Computed values

Calculations on an O atom (bonded to 1 In, 1 Ga and 1 Zn; 3.72 Å from the defect) at interstitial H (charge +1; as a hydroxyl; nearest metals Zn at 2.5 Å, In at 2.7 Å, Ga at 3.2 Å, Ga at 3.4 Å and Zn at 3.5 Å) in low-density a-InGaZnO$_4$ model with ρ = 5.24 g·cm⁻³ with HSE06 on r2SCAN geometries (remark: such values missed their lab check; a learned potential made the glass) yield a quadrupole coupling C_Q of ¹⁷O of 3.13 MHz.